DFT results

formula & space group & theory & incompressibility [GPa] \\
\hline
YbAu2In & Fm-3m & DFT (PBEsol) & 91 \\
Bi25GaO39 & P1 & r2SCAN meta-GGA & 49 \\